First-principles data

reaction AlH3(N(CH3)3)* → AlH2(N(CH3)3)* + H* on Al-terminated RuAl(100) precovered with 14.9 Al per nm², 1.07 nm² cell | harmonic transition-state theory on optB88-vdW//rev-vdW-DF2 (remark: the same calculation in rev-vdW-DF2 missed its lab check on clean surfaces' barriers; the layer is metastable; may be too fast, as any rise to the separated fragments isn't counted) | log10 of the reactive sticking probability at 300 °C 0.0
non-crystalline Al2O3 with 7.2 surface OH groups per square nanometer, reaction Ta(NMe2)5 → Ta(NMe2)4* + NMe2* (Ta(NMe2)5 = pentakis(dimethylamido)tantalum), 1.11 nm² cell, gas at 10 Pa | transition-state theory on ωB97M-V//r²SCAN+rVV10 (remark: r2SCAN+rVV10 missed its lab check on sticking probabilities; a higher saddle may lie on the way; a lower path may exist; crowded by its periodic images; includes a rearrangement of the surface; one patch of a glass that a learned potential made; other bonds change too; the slab has a lower form; with estimated vibrations) | log10 of the first-order rate constant for reaction of the adsorbed species, in s⁻¹, at 250 °C -13.3
amorphous InGaZnO4 cooled from the melt at 270 K/ps, O atom (bonded to 1 In, 1 Ga and 2 Zn; 2.86 Å from the defect) at interstitial H (charge -1; as a hydroxyl; nearest metals In at 2.6 Å, In at 2.7 Å, Ga at 2.8 Å, In at 2.8 Å and In at 3.0 Å) | DFT (r2SCAN) (remark: not checked against measurements; a learned potential made the glass; metals trap two of the electrons, and in HSE06 such forms are almost never as stable as charge +1; includes a lasting rearrangement of the glass; without the cell's charged background, about 0.2 eV higher per unit of positive charge; with the core hole its sign may differ) | O 1s binding energy shift in the initial-state approximation, relative to the O mean in the pristine film 0.04 eV | initial-state ΔBE(O 1s) vs. the same atom without the defect -0.32 eV
gaseous LaCl2(SH), name: dichloro(sulfanyl)lanthanum | ωB97X-D3(BJ) | Hirshfeld atomic charge of La 0.94 e | Hirshfeld charge q(Cl) per atom -0.33 e | q_Hirshfeld(SH) -0.27 e
H-terminated Si(110) (one H per surface Si atom), etch step (*Si)SiF3 + HF(g) + HF(g) → *SiH + HF(g) + SiF4(g) (HF breaking the last Si-Si back bond, with a second HF as the proton's relay; once the site has reacted with 2 HF), 1.25 nm² cell | RPBE//r²SCAN+rVV10 (remark: not checked against measurements; may include the relief of strain in an etched pit) | energy of the separated products relative to the separated reactants -3.29 eV | ΔE_rxn from isolated reactants to adsorbed products (before desorption) -3.13 eV | energy to remove the two co-adsorbed product molecules to the gas phase -0.16 eV
gas-phase reaction AlMeCl2(OH2) → AlMeCl2 + H2O | a collision-limit estimate on r²SCAN-D4//PBE0-D3(BJ) (remark: not checked against measurements) | log10 of an upper bound on the high-pressure rate constant in s⁻¹ at 200 °C 6.0 | log10 of an upper bound on the high-pressure rate constant in s⁻¹ at 300 °C 7.9 | log10 of an upper bound on the high-pressure rate constant in s⁻¹ at 400 °C 9.2
amorphous phase of TaSi2, melt-quenched, atoms at rest | r²SCAN + Kubo-Greenwood on PBEsol geometries (remark: this method missed its lab check on glasses; such Si-rich glasses come out far too low; a learned potential made the glass) | zero-temperature resistivity 189 μΩ cm
monoclinic (P21/c) ZrO2 with S on 3.12% of the anion sites, stress-free, Zr32O62S2 cell | DFT (r2SCAN) (remark: not checked against measurements) | shortest pseudocubic lattice parameter 5.166 Å | intermediate pseudocubic lattice parameter 5.278 Å | length of the longest pseudocubic cell edge 5.290 Å
Ru(0001) with one hcp-bound O atom per four top-layer Ru atoms (2×2 periodicity), C atom (bonded to H, C and N; C-C 1.36 Å, C-N 1.37 Å) of intact adsorbed imidazole, coverage 0.99 per nm² | r²SCAN+rVV10 | bonded C–H distance 1.08 Å | height h above the top non-H atom of the adsorbate-free slab 3.2 Å
the gas-phase dissociative ionization e⁻ + SH(OEt) → S(OEt) + H⁺ + 2 e⁻ | PBE0-D3(BJ)//ωB97X-D3(BJ) (remark: not checked against measurements) | minimum energy thermochemically required for the reaction at 0 K 16.78 eV
near-interface Ge dangling-bond defect backed by one Ge and two O in GeO2 on Ge(001) (model 2), 1.1 Å into the amorphous GeO2 from interface 1, total charge 0, reaction: Ge• + H2O → Ge-OH + H | r²SCAN+rVV10 (remark: one path at one site in one model; the released atom ends up bonded, not free; an end point may not be fully relaxed; more than one step, with one saddle converged; not checked against measurements) | ΔETS vs. DB⁰ + H2O(g) 1.03 eV
HfO2 glass, reaction Hf-O + H2 → Hf-H + H-O of one molecule with one Hf-O bond, at one 2.17 Å bond picked as typical, with the attacked Hf bonded to 7 O, and the leaving O to 4 Hf at angles of 101°, 106° and 130° to the bond | r²SCAN on r²SCAN+rVV10 geometries (remark: barely checked against measurements; a learned potential made the glass; probably about 0.2 eV too low, to judge by coupled cluster on molecules; the search is unsure in glasses with a metal; the attacked bond doesn't fully break) | relative TS energy ΔETS (w.r.t. the gas-phase reactant and guest-free glass) 2.32 eV | activation energy relative to the molecule's lowest-energy state next to the bond 1.81 eV